Computed values

r²SCAN+rVV10 run on CaNi3CuB (space group P6/mmm), cobalt dopant on a copper site (Co_Cu), 1 out of 6 finished: ΔE_sub = 0.8 eV
r²SCAN+D3(BJ) run on SrCa2Te3 (space group P-3m1), selenium dopant on a tellurium site (Se_Te) (next to 3 Ca and 3 Sr), 1 out of 12 (remark: doubtful: it includes the strain energy of another functional's geometry) finished: ΔE_sub = -0.6 eV
DFT-LDA run on Ge6STe5 (space group P1), phosphorus dopant on a tellurium site (P_Te) (site 4 of 5), 1 out of 10 (remark: doubtful: it includes the strain energy of another functional's geometry) finished: ΔE_sub = 0.6 eV
HSE06 hybrid DFT run on Y4Ir2Pd (space group R-3m), zirconium dopant on an yttrium site (Zr_Y) (7-fold site), 1 out of 16 finished: ΔE_sub = 0.2 eV
HSE06+D3(BJ) run on Sn4S6SeTe (space group P3m1), Al substituting for Sn (site 4 of 4), 1 in 16 (remark: doubtful) finished: ΔE_sub = -0.9 eV
HSE06+D3(BJ) run on Hf3ZrS7Te (space group P3m1), yttrium dopant on a zirconium site (Y_Zr), 1 out of 4 finished: ΔE_sub = -0.3 eV
DFT (PBEsol) run on La3Ir2PtSn3 (space group P31m), gallium dopant on a tin site (Ga_Sn), 1 out of 9 finished: ΔE_sub = 0.3 eV
r²SCAN+D3(BJ)-ATM+SOC run on HfZr2TiSe8 (space group P3m1), Cl substituting for Se (site 7 of 8), 1 in 32 (remark: doubtful: it includes the strain energy of another functional's geometry) finished: ΔE_sub = -0.4 eV
HSE06 hybrid DFT run on Y3Sc4N7 (space group R-3m), zirconium dopant on an yttrium site (Zr_Y) (site 1 of 2), 1 out of 9 (remark: doubtful: it includes the strain energy of another functional's geometry) finished: ΔE_sub = -0.7 eV
r²SCAN+SOC run on TaSi2 (space group P3212), Ir substituting for Si, 1 in 18 (remark: doubtful: it includes the strain energy of another functional's geometry) finished: ΔE_sub = 1.0 eV
HSE06 hybrid DFT run on Cu2AlTeSe2 (space group Cm), nitrogen dopant on a tellurium site (N_Te), 1 out of 6 (remark: doubtful: it includes the strain energy of another functional's geometry) finished: ΔE_sub = 1.9 eV
DFT (PBEsol) run on Pd3Bi (space group Pmma), magnesium dopant on a bismuth site (Mg_Bi) (site 2 of 2), 1 out of 8 finished: ΔE_sub = -0.9 eV
DFT (PBEsol) run on CdHgZn2S4 (space group Pm), gallium dopant on a cadmium site (Ga_Cd), 1 out of 4 finished: ΔE_sub = 0.6 eV
MACE-MPA-0 (machine-learned potential) run on Zr3Pd2Al (space group P4/mmm), tantalum dopant on a zirconium site (Ta_Zr) (next to 4 Al, 4 Pd and 4 Zr), 1 out of 12 finished: ΔE_sub = 0.8 eV
DFT (PBEsol) run on TaCo2 (space group Fd-3m), rhenium dopant on a cobalt site (Re_Co), 1 out of 16 finished: ΔE_sub = 0.3 eV
MACE-MPA-0+D3(BJ) (machine-learned potential) run on β-gallium selenide, beryllium dopant on a gallium site (Be_Ga), 1 out of 16 finished: ΔE_sub = 0.5 eV
DFT (PBEsol) run on rock salt tantalum carbide (space group Fm-3m), yttrium dopant on a tantalum site (Y_Ta), 1 out of 16 (remark: doubtful) finished: ΔE_sub = 0.9 eV
rev-vdW-DF2 run on TiSn3S4Te4 (space group C2), Bi substituting for Sn (next to 2 S and 4 Te), 1 in 6 (remark: doubtful: it includes the strain energy of another functional's geometry) finished: ΔE_sub = 0.2 eV
DFT-LDA run on chalcopyrite zinc silicon phosphide (space group I-42d), antimony dopant on a silicon site (Sb_Si), 1 out of 8 (remark: doubtful: it includes the strain energy of another functional's geometry) finished: ΔE_sub = 2.2 eV
HSE06 hybrid DFT run on Co3Cu2Al8 (space group Cmmm), Rh substituting for Co (8-fold site), 1 in 6 finished: ΔE_sub = -2.0 eV
r2SCAN meta-GGA run on Fe13Ge3 (space group Pm-3m), lithium dopant on a germanium site (Li_Ge), 1 out of 6 (remark: doubtful: it includes the strain energy of another functional's geometry) finished: ΔE_sub = 0.9 eV
MACE-MPA-0 (machine-learned potential) run on Fe5Co3B4 (space group Cm), Ni substituting for Fe (site 4 of 5), 1 in 15 finished: ΔE_sub = 0.2 eV
SevenNet-0 (machine-learned potential) run on TiTa4NbC6 (space group Pmm2), manganese dopant on a niobium site (Mn_Nb), 1 out of 4 finished: ΔE_sub = 2.0 eV
mBEEF run on Ru3Sn7 (space group Im-3m), Ag substituting for Sn (7-fold site), 1 in 28 (remark: doubtful: it includes the strain energy of another functional's geometry) finished: ΔE_sub = 1.7 eV